Task: estimate the PBE result for a tin dopant on a gallium site (site 2 of 3) in Ga3Nb3N8 (Pm) (substituted fraction x = 1/6) (remark: doubtful).
Answer: net spin moment of the cell 0.395 μB and largest spin moment on one atom 0.113 μB

Q: What does optB88-vdW give for Sr substituting for Ac in AcCl3 (P63/m) (25% Sr) (remark: doubtful: the moment doesn't fit the electron count, so bands are partly filled on this k-mesh)?
A: The net spin moment of the cell is 0.797 μB and the largest spin moment on one atom is 0.072 μB.

Q: What does PBE give for a zirconium dopant on a bismuth site in a sheet of GeBiInTe4 (biaxially strained in plane by +1%, doped at 1 in 4) (remark: doubtful)?
A: The net spin moment of the cell is 0.313 μB and the largest spin moment on one atom is 0.029 μB.

Q: What does revTPSS give for neutral hydrogen in an interstitial position in Ga3V3N8 (Pm) (simulation box of 28 atoms)?
A: The net spin moment of the cell is 1 μB and the largest spin moment on one atom is 0.509 μB.

Task: estimate the r2SCAN result for an arsenic dopant on a sulfur site in a sheet of tungsten disulfide (As doping level: 12.5%) (remark: doubtful).
Answer: net spin moment of the cell 0.438 μB and largest spin moment on one atom 0.085 μB

Q: What does r2SCAN+D3(BJ)-ATM give for a neutral vacancy on the nitrogen sublattice (next to 4 Al and 2 Sc) in ordered Sc0.25Al0.75N (Pm-3m) (simulation box of 32 atoms)?
A: The net spin moment of the cell is 1 μB and the largest spin moment on one atom is 0.079 μB.

Task: estimate the r2SCAN+D3(BJ) result for a fluorine dopant on an oxygen site (site 2 of 4) in Na2La2Si3O10 (I4/mmm) (F doping level: 5%) (remark: doubtful).
Answer: net spin moment of the cell 0.249 μB and largest spin moment on one atom 0.020 μB

Q: What does PBEsol give for an antimony dopant on a tellurium site in Cd3TeS2 (Cm) (substituted fraction x = 1/6) (remark: doubtful)?
A: The net spin moment of the cell is 0.257 μB and the largest spin moment on one atom is 0.050 μB.

Q: What does PBEsol give for neutral fluorine in an interstitial position in ZnCdGaAl3O8 (R3m) (simulation box of 28 atoms)?
A: The net spin moment of the cell is 1 μB and the largest spin moment on one atom is 0.477 μB.

Q: What does AM05 give for a neutral native phosphorus interstitial in gallium phosphide (R-3m) (simulation box of 28 atoms) (remark: doubtful)?
A: The net spin moment of the cell is 0.134 μB and the largest spin moment on one atom is 0.035 μB.

Task: estimate the PBE result for a boron dopant on a germanium site (site 2 of 2) in germanium dioxide (Cmmm) (+0.75% equibiaxial strain parallel to (110), B doping level 25%) (remark: doubtful: the moment doesn't fit the electron count, so bands are partly filled on this k-mesh).
Answer: net spin moment of the cell 0.879 μB and largest spin moment on one atom 0.299 μB

Q: What does r2SCAN give for a silicon dopant on a nitrogen site in zinc blende aluminum nitride (substituted fraction x = 1/16)?
A: The net spin moment of the cell is 1 μB and the largest spin moment on one atom is 0.208 μB.

Task: estimate the r2SCAN result for a chlorine dopant on an oxygen site (next to 1 Hf and 1 Ti) in Pb2HfTiO6 (Pmm2) (Cl doping level: 16.7%) (remark: doubtful).
Answer: net spin moment of the cell 0.982 μB and largest spin moment on one atom 0.779 μB

Task: estimate the PBEsol result for a neutral vacancy on the aluminum sublattice (site 2 of 2) in aluminum sulfide (Cc) (simulation box of 30 atoms).
Answer: net spin moment of the cell 0.978 μB and largest spin moment on one atom 0.361 μB

Q: What does LDA give for a neutral vacancy on the silver sublattice in chalcopyrite silver gallium sulfide (simulation box of 32 atoms) (remark: doubtful)?
A: The net spin moment of the cell is 0.006 μB and the largest spin moment on one atom is 0.001 μB.

Task: estimate the PBE result for a neutral vacancy on the beryllium sublattice in RbBe2BO3F2 (R32) (simulation box of 36 atoms).
Answer: net spin moment of the cell 2 μB and largest spin moment on one atom 0.316 μB

Task: estimate the PBE result for a cobalt dopant on a silicon site (site 3 of 11) in GeSi11 (P3m1) (substituted fraction x = 1/33) (remark: doubtful: the moment doesn't fit the electron count, so bands are partly filled on this k-mesh).
Answer: net spin moment of the cell 1.211 μB and largest spin moment on one atom 0.612 μB

Task: estimate the PBE result for a sulfur dopant on a chlorine site (site 1 of 3) in K6Cl5Br (C2/m) (S doping level: 20%).
Answer: net spin moment of the cell 1 μB and largest spin moment on one atom 0.801 μB

Task: estimate the PBE result for a nitrogen dopant on an oxygen site (site 2 of 4) in ordered Mg0.875Zn0.125O (Cmmm) (substituted fraction x = 1/16).
Answer: net spin moment of the cell 1 μB and largest spin moment on one atom 0.445 μB

Task: estimate the WC result for P substituting for C (site 6 of 6) in SnSi5C6 (P3m1) (5.56% P) (remark: doubtful).
Answer: net spin moment of the cell 0.250 μB and largest spin moment on one atom 0.031 μB

Q: What does PBE give for Pb substituting for Li in Na2Li2Ba3SrH12 (P-4m2) (1 in 4) (remark: doubtful: the moment doesn't fit the electron count, so bands are partly filled on this k-mesh)?
A: The net spin moment of the cell is 0.705 μB and the largest spin moment on one atom is 0.072 μB.

Task: estimate the r2SCAN result for a neutral Al vacancy in MgInAlO4 (R3m) (28-atom cell).
Answer: net spin moment of the cell 3 μB and largest spin moment on one atom 0.658 μB

Q: What does PBE+D3(BJ) give for a neutral Ga vacancy (3-fold site) in Ga2CS (R3m) (28-atom cell) (remark: doubtful)?
A: The net spin moment of the cell is 3 μB.

Task: estimate the PBE result for a neutral native niobium interstitial in ilmenite lithium niobate (simulation box of 40 atoms).
Answer: net spin moment of the cell 1 μB and largest spin moment on one atom 0.211 μB